With HSE, we obtain for Co<sub>Pt</sub> (next to 8 Cu and 4 Pt) in Cu6 Pd1 Pt5 in P2/m (sublattice concentration 1/10) (remark: doubtful: it includes the strain energy of another functional's geometry) a substitutional energy of -0.3 eV.
Calculations on Cu substituting for Cr in CrRh3 in Pm-3m (1 in 8) with r²SCAN (remark: doubtful: it includes the strain energy of another functional's geometry) yield a substitutional energy of 0.8 eV.
Calculations on Sr substituting for Sc (site 1 of 3) in Sc3GaAl4N8 in Cm (1 in 6) with r2SCAN+D3(BJ)-ATM yield a substitutional energy of 5.1 eV.
With r2SCAN+SOC, we obtain for Zn<sub>Ag</sub> in Ag1 In2 Sc3 in P-3m1 (sublattice concentration 1/6) (remark: doubtful: it includes the strain energy of another functional's geometry) a substitutional energy of -0.1 eV.
With GGA-PBEsol, we obtain for Ga<sub>Hg</sub> in Ag2 Ge1 Hg1 Se2 Te2 in C2 (sublattice concentration 1/4) (remark: doubtful: it includes the strain energy of another functional's geometry) a substitutional energy of -0.3 eV.
Calculations on Hg substituting for Zn in ZnGa2SSe3 in P1 (1 in 5) with r2SCAN-L (remark: doubtful: it includes the strain energy of another functional's geometry) yield a substitutional energy of 1.3 eV.
Calculations on Ni<sub>Ru</sub> in Ir1 Ru3 in P6<sub>3</sub>/mmc (sublattice concentration 1/18) with PET-OMat-S (machine-learned potential) yield a substitutional energy of 0.4 eV.
With SevenNet-0 (machine-learned potential), we obtain for Mo<sub>Co</sub> in B20 cobalt monosilicide in P2<sub>1</sub>3 (sublattice concentration 1/16) a substitutional energy of 0.8 eV.
Calculations on Sr<sub>Rb</sub> in ordered Rb<sub>0.8</sub>K<sub>0.2</sub>F in I4/m (sublattice concentration 1/12) with GGA-PBEsol yield a substitutional energy of 0.0 eV.
With DFT-LDA, we obtain for Pd<sub>Ir</sub> in Al1 Cu1 Ir1 Mg1 in F-43m (sublattice concentration 1/8) (remark: doubtful: it includes the strain energy of another functional's geometry) a substitutional energy of -0.2 eV.
Calculations on Sb<sub>Mg</sub> in H5 Mg1 Rb3 in I4/mcm (sublattice concentration 1/4) with r²SCAN yield a substitutional energy of 2.7 eV.
Calculations on Br substituting for Se in a sheet of CdPSe2S (1 in 12) with r2SCAN+rVV10+SOC (remark: doubtful: it includes the strain energy of another functional's geometry) yield a substitutional energy of 0.3 eV.
With GGA-PBEsol, we obtain for Cl substituting for S (next to 4 Cd) in MgCd4S2Se3 in Cm (1 in 6) (remark: doubtful) a substitutional energy of 0.5 eV.
Calculations on P<sub>Sb</sub> in Ni9 Sb1 Zn2 in P4/mmm (sublattice concentration 1/4) with optPBE-vdW (remark: doubtful: it includes the strain energy of another functional's geometry) yield a substitutional energy of -0.4 eV.
With r2SCAN+D3(BJ), we obtain for Au<sub>Mo</sub> in layered hexagonal MgMoN<sub>2</sub> (sublattice concentration 1/8) a substitutional energy of 9.5 eV.
Calculations on Sb<sub>Ta</sub> in Ba2 La1 O6 Ta1 in R-3 (sublattice concentration 1/4) with BLYP (remark: doubtful: it includes the strain energy of another functional's geometry) yield a substitutional energy of 5.7 eV.
With r²SCAN, we obtain for Sn<sub>Nb</sub> in bismuth orthoniobate in C2/c (sublattice concentration 1/4) a substitutional energy of 5.9 eV.
With SG4, we obtain for Cd<sub>Mg</sub> (site 1 of 2) in Ge1 Mg3 Pt12 in P4/mmm (sublattice concentration 1/6) (remark: doubtful: it includes the strain energy of another functional's geometry) a substitutional energy of 1.6 eV.
Calculations on Ru<sub>Li</sub> in LiNbO3-type lithium metatantalate (sublattice concentration 1/8) with r2SCAN+D3(BJ) yield a substitutional energy of 5.9 eV.
Calculations on Zn<sub>Al</sub> in Ag1 Al1 Mg2 Te4 in I-42m (sublattice concentration 1/5) with r2SCAN+rVV10 yield a substitutional energy of 1.3 eV.
Calculations on Fe<sub>Ni</sub> (4-fold site) in As4 Ca2 Co1 Ni3 in C222 (sublattice concentration 1/9) with GGA-PBEsol yield a substitutional energy of 0.4 eV.
With r²SCAN, we obtain for Pt substituting for Ir in SrIr2Ge2 in I4/mmm (1 in 10) a substitutional energy of -0.1 eV.
With HSE, we obtain for P<sub>Te</sub> in Pd9 Sc2 Te1 in P4/mmm (sublattice concentration 1/4) (remark: doubtful: it includes the strain energy of another functional's geometry) a substitutional energy of -0.4 eV.
With r2SCAN+D3(BJ)-ATM, we obtain for Cu<sub>Zn</sub> in ordered Rb<sub>2</sub>Cd<sub>0.5</sub>Zn<sub>0.5</sub>Sn in C2/m (sublattice concentration 1/4) (remark: doubtful: it includes the strain energy of another functional's geometry) a substitutional energy of 1.0 eV.